Calculated properties

Compound, Space group, Functional, Result
tetragonal Zn₂IrMn, I4/mmm, DFT-r2SCAN, plasma energy 6.15 eV; r.m.s. Fermi speed 7.75 ×10⁵ m/s; product of electrical resistivity ρ and carrier mean free path λ 10.6 ×10⁻¹⁶ Ω m²; minimum unscreened plasma frequency 5.71 eV; maximum plasma frequency 6.93 eV; best-axis ρλ 8.89 ×10⁻¹⁶ Ω m²
Sc2Ni2Au, P4/mbm, DFT-r2SCAN, plasma energy 4.04 eV; r.m.s. Fermi speed 3.69 ×10⁵ m/s; product of electrical resistivity ρ and carrier mean free path λ 12.2 ×10⁻¹⁶ Ω m²; minimum unscreened plasma frequency 4.01 eV; maximum plasma frequency 4.11 eV; best-axis ρλ 12.2 ×10⁻¹⁶ Ω m²
orthorhombic Ga₃CuLa₂, Pmm2, DFT-r2SCAN, plasma energy 2.91 eV; r.m.s. Fermi speed 3.00 ×10⁵ m/s; product of electrical resistivity ρ and carrier mean free path λ 19.0 ×10⁻¹⁶ Ω m²; minimum unscreened plasma frequency 2.47 eV; maximum plasma frequency 3.30 eV; best-axis ρλ 15.6 ×10⁻¹⁶ Ω m²
tetragonal BiNi₂Y₅, I4/mcm, DFT-r2SCAN, plasma energy 1.88 eV; r.m.s. Fermi speed 2.03 ×10⁵ m/s; product of electrical resistivity ρ and carrier mean free path λ 31.1 ×10⁻¹⁶ Ω m²; minimum unscreened plasma frequency 1.81 eV; maximum plasma frequency 2.00 eV; best-axis ρλ 30.3 ×10⁻¹⁶ Ω m²
tetragonal Al₄Ga₃Ca, P4/mmm, DFT-r2SCAN, plasma energy 4.84 eV; r.m.s. Fermi speed 9.35 ×10⁵ m/s; product of electrical resistivity ρ and carrier mean free path λ 22.1 ×10⁻¹⁶ Ω m²; minimum unscreened plasma frequency 2.40 eV; maximum plasma frequency 5.68 eV; best-axis ρλ 17.0 ×10⁻¹⁶ Ω m²
rhombohedral IrNi, R-3m, DFT-r2SCAN, plasma energy 6.30 eV; r.m.s. Fermi speed 4.31 ×10⁵ m/s; product of electrical resistivity ρ and carrier mean free path λ 5.94 ×10⁻¹⁶ Ω m²; minimum unscreened plasma frequency 5.22 eV; maximum plasma frequency 6.77 eV; best-axis ρλ 5.26 ×10⁻¹⁶ Ω m²
tetragonal Fe₂HoSi₂, I4/mmm, DFT-r2SCAN, plasma energy 3.98 eV; r.m.s. Fermi speed 5.86 ×10⁵ m/s; product of electrical resistivity ρ and carrier mean free path λ 20.9 ×10⁻¹⁶ Ω m²; minimum unscreened plasma frequency 3.45 eV; maximum plasma frequency 4.87 eV; best-axis ρλ 15.5 ×10⁻¹⁶ Ω m²
TbPtAl, Pnma, DFT-r2SCAN, plasma energy 3.50 eV; r.m.s. Fermi speed 4.43 ×10⁵ m/s; product of electrical resistivity ρ and carrier mean free path λ 20.0 ×10⁻¹⁶ Ω m²; minimum unscreened plasma frequency 2.79 eV; maximum plasma frequency 3.84 eV; best-axis ρλ 17.3 ×10⁻¹⁶ Ω m²
rhombohedral SnPd₆Sr₂B, R-3m, DFT-r2SCAN, plasma energy 3.40 eV; r.m.s. Fermi speed 4.67 ×10⁵ m/s; product of electrical resistivity ρ and carrier mean free path λ 21.6 ×10⁻¹⁶ Ω m²; minimum unscreened plasma frequency 3.16 eV; maximum plasma frequency 3.83 eV; best-axis ρλ 18.0 ×10⁻¹⁶ Ω m²
orthorhombic Ru₂BaSi₂, Fddd, DFT-r2SCAN, plasma energy 2.08 eV; r.m.s. Fermi speed 3.66 ×10⁵ m/s; product of electrical resistivity ρ and carrier mean free path λ 44.2 ×10⁻¹⁶ Ω m²; minimum unscreened plasma frequency 1.51 eV; maximum plasma frequency 2.43 eV; best-axis ρλ 31.7 ×10⁻¹⁶ Ω m²
orthorhombic Pd₅HfSc₂, Pbam, DFT-r2SCAN, plasma energy 3.70 eV; r.m.s. Fermi speed 4.16 ×10⁵ m/s; product of electrical resistivity ρ and carrier mean free path λ 16.0 ×10⁻¹⁶ Ω m²; minimum unscreened plasma frequency 3.30 eV; maximum plasma frequency 3.91 eV; best-axis ρλ 14.7 ×10⁻¹⁶ Ω m²
hexagonal GaV₄C₂Sb, P-6m2, DFT-r2SCAN, plasma energy 3.67 eV; r.m.s. Fermi speed 3.53 ×10⁵ m/s; product of electrical resistivity ρ and carrier mean free path λ 13.8 ×10⁻¹⁶ Ω m²; minimum unscreened plasma frequency 2.24 eV; maximum plasma frequency 4.20 eV; best-axis ρλ 10.5 ×10⁻¹⁶ Ω m²
orthorhombic Sn₃InCa₄, Pmm2, DFT-r2SCAN, plasma energy 2.34 eV; r.m.s. Fermi speed 5.30 ×10⁵ m/s; product of electrical resistivity ρ and carrier mean free path λ 50.5 ×10⁻¹⁶ Ω m²; minimum unscreened plasma frequency 0.90 eV; maximum plasma frequency 3.49 eV; best-axis ρλ 24.5 ×10⁻¹⁶ Ω m²
cubic Al₁₆Pd₇Hf₆, Fm-3m, DFT-r2SCAN, plasma energy 2.84 eV; r.m.s. Fermi speed 4.85 ×10⁵ m/s; product of electrical resistivity ρ and carrier mean free path λ 32.5 ×10⁻¹⁶ Ω m²
orthorhombic PdNaRbSb₂, Cmcm, r2SCAN+rVV10, plasma energy 1.96 eV; r.m.s. Fermi speed 4.61 ×10⁵ m/s; product of electrical resistivity ρ and carrier mean free path λ 60.7 ×10⁻¹⁶ Ω m²; minimum unscreened plasma frequency 0.38 eV; maximum plasma frequency 2.61 eV; best-axis ρλ 38.1 ×10⁻¹⁶ Ω m²
monoclinic Au₃Pt₂Mg₄, C2/m, DFT-r2SCAN, plasma energy 6.18 eV; r.m.s. Fermi speed 9.99 ×10⁵ m/s; product of electrical resistivity ρ and carrier mean free path λ 13.5 ×10⁻¹⁶ Ω m²; minimum unscreened plasma frequency 5.78 eV; maximum plasma frequency 6.56 eV; best-axis ρλ 12.2 ×10⁻¹⁶ Ω m²
orthorhombic Au₄Ag₄La₃, Immm, DFT-r2SCAN, plasma energy 3.75 eV; r.m.s. Fermi speed 4.81 ×10⁵ m/s; product of electrical resistivity ρ and carrier mean free path λ 18.5 ×10⁻¹⁶ Ω m²; minimum unscreened plasma frequency 3.32 eV; maximum plasma frequency 4.15 eV; best-axis ρλ 15.3 ×10⁻¹⁶ Ω m²
tetragonal Ga₁₂PdNd₂, P4/nbm, DFT-r2SCAN, plasma energy 3.67 eV; r.m.s. Fermi speed 6.61 ×10⁵ m/s; product of electrical resistivity ρ and carrier mean free path λ 28.0 ×10⁻¹⁶ Ω m²; minimum unscreened plasma frequency 2.47 eV; maximum plasma frequency 4.14 eV; best-axis ρλ 23.0 ×10⁻¹⁶ Ω m²
rhombohedral Cu₂Ir₇Y₂La, R-3m, DFT-r2SCAN, plasma energy 2.53 eV; r.m.s. Fermi speed 2.67 ×10⁵ m/s; product of electrical resistivity ρ and carrier mean free path λ 22.1 ×10⁻¹⁶ Ω m²; minimum unscreened plasma frequency 1.84 eV; maximum plasma frequency 2.81 eV; best-axis ρλ 18.1 ×10⁻¹⁶ Ω m²
monoclinic In₃Pt₂MgSr₂, Cm, DFT-r2SCAN, plasma energy 3.73 eV; r.m.s. Fermi speed 5.70 ×10⁵ m/s; product of electrical resistivity ρ and carrier mean free path λ 21.2 ×10⁻¹⁶ Ω m²; minimum unscreened plasma frequency 3.06 eV; maximum plasma frequency 4.37 eV; best-axis ρλ 15.6 ×10⁻¹⁶ Ω m²
hexagonal Rh₂CaSi, P6₃/mmc, DFT-r2SCAN, plasma energy 3.48 eV; r.m.s. Fermi speed 4.24 ×10⁵ m/s; product of electrical resistivity ρ and carrier mean free path λ 19.0 ×10⁻¹⁶ Ω m²; minimum unscreened plasma frequency 2.42 eV; maximum plasma frequency 4.96 eV; best-axis ρλ 10.6 ×10⁻¹⁶ Ω m²
LaPd6Sb3, P1, DFT-r2SCAN, plasma energy 2.81 eV; r.m.s. Fermi speed 3.59 ×10⁵ m/s; product of electrical resistivity ρ and carrier mean free path λ 23.9 ×10⁻¹⁶ Ω m²; minimum unscreened plasma frequency 2.40 eV; maximum plasma frequency 3.22 eV; best-axis ρλ 18.7 ×10⁻¹⁶ Ω m²
tetragonal AlPt₁₂Zr₃, P4/mmm, DFT-r2SCAN, plasma energy 2.47 eV; r.m.s. Fermi speed 3.64 ×10⁵ m/s; product of electrical resistivity ρ and carrier mean free path λ 33.5 ×10⁻¹⁶ Ω m²; minimum unscreened plasma frequency 2.20 eV; maximum plasma frequency 2.60 eV; best-axis ρλ 30.8 ×10⁻¹⁶ Ω m²
PdBi4, P4/nbm, r2SCAN+rVV10, plasma energy 5.30 eV; r.m.s. Fermi speed 8.41 ×10⁵ m/s; product of electrical resistivity ρ and carrier mean free path λ 15.8 ×10⁻¹⁶ Ω m²; minimum unscreened plasma frequency 5.18 eV; maximum plasma frequency 5.55 eV; best-axis ρλ 14.6 ×10⁻¹⁶ Ω m²
monoclinic Y₆C₂Te₃S, C2/m, DFT-r2SCAN, plasma energy 3.08 eV; r.m.s. Fermi speed 5.00 ×10⁵ m/s; product of electrical resistivity ρ and carrier mean free path λ 26.7 ×10⁻¹⁶ Ω m²; minimum unscreened plasma frequency 1.72 eV; maximum plasma frequency 3.60 eV; best-axis ρλ 20.1 ×10⁻¹⁶ Ω m²
Ta4Nb5Au, P4/mmm, DFT-r2SCAN, plasma energy 5.55 eV; r.m.s. Fermi speed 4.47 ×10⁵ m/s; product of electrical resistivity ρ and carrier mean free path λ 7.60 ×10⁻¹⁶ Ω m²; minimum unscreened plasma frequency 4.45 eV; maximum plasma frequency 6.03 eV; best-axis ρλ 6.35 ×10⁻¹⁶ Ω m²
orthorhombic GaHf₄C₂, Cmcm, DFT-r2SCAN, plasma energy 3.69 eV; r.m.s. Fermi speed 4.44 ×10⁵ m/s; product of electrical resistivity ρ and carrier mean free path λ 16.9 ×10⁻¹⁶ Ω m²; minimum unscreened plasma frequency 2.69 eV; maximum plasma frequency 4.77 eV; best-axis ρλ 10.7 ×10⁻¹⁶ Ω m²
orthorhombic ZnPt₁₄Pd, Amm2, DFT-r2SCAN, plasma energy 4.79 eV; r.m.s. Fermi speed 2.97 ×10⁵ m/s; product of electrical resistivity ρ and carrier mean free path λ 7.38 ×10⁻¹⁶ Ω m²; minimum unscreened plasma frequency 2.90 eV; maximum plasma frequency 5.51 eV; best-axis ρλ 5.90 ×10⁻¹⁶ Ω m²
Ba2SrAlGe2, Ibam, DFT-r2SCAN, plasma energy 1.21 eV; r.m.s. Fermi speed 2.49 ×10⁵ m/s; product of electrical resistivity ρ and carrier mean free path λ 89.7 ×10⁻¹⁶ Ω m²; minimum unscreened plasma frequency 0.83 eV; maximum plasma frequency 1.58 eV; best-axis ρλ 54.9 ×10⁻¹⁶ Ω m²
tetragonal SnInY₂, P4/mmm, DFT-r2SCAN, plasma energy 3.91 eV; r.m.s. Fermi speed 4.96 ×10⁵ m/s; product of electrical resistivity ρ and carrier mean free path λ 17.6 ×10⁻¹⁶ Ω m²; minimum unscreened plasma frequency 3.91 eV; maximum plasma frequency 3.92 eV; best-axis ρλ 17.5 ×10⁻¹⁶ Ω m²
hexagonal SnHgCa, P6₃mc, DFT-r2SCAN, plasma energy 1.57 eV; r.m.s. Fermi speed 4.51 ×10⁵ m/s; product of electrical resistivity ρ and carrier mean free path λ 101 ×10⁻¹⁶ Ω m²; minimum unscreened plasma frequency 1.12 eV; maximum plasma frequency 1.76 eV; best-axis ρλ 83.5 ×10⁻¹⁶ Ω m²
tetragonal PdLaGe, I4₁md, DFT-r2SCAN, plasma energy 3.09 eV; r.m.s. Fermi speed 3.88 ×10⁵ m/s; product of electrical resistivity ρ and carrier mean free path λ 22.2 ×10⁻¹⁶ Ω m²; minimum unscreened plasma frequency 2.53 eV; maximum plasma frequency 3.33 eV; best-axis ρλ 19.1 ×10⁻¹⁶ Ω m²